Simulation summary

r2SCAN+rVV10, against HSE06's band edges gives C_N in ordered Hf₀.₅Zr₀.₅NI₀.₅Br₀.₅ in P2₁/m, #11 a defect's deepest level, from the nearer band edge of 0.53 eV, a defect's donor level, below the conduction-band bottom of 1.77 eV, a defect's acceptor level, above the valence-band top of 0.53 eV, a defect's classical barrier to capture of 0.55 eV and a peak energy of the acceptor's emission of 1.04 eV.
r2SCAN+rVV10, against HSE06's band edges gives P_S in realgar (tetraarsenic tetrasulfide) in P2₁/c, #14 a defect's deepest level, from the nearer band edge of 1.01 eV, a defect's donor level, below the conduction-band bottom of 2.03 eV and a dopant acceptor level above the valence-band top of 1.01 eV.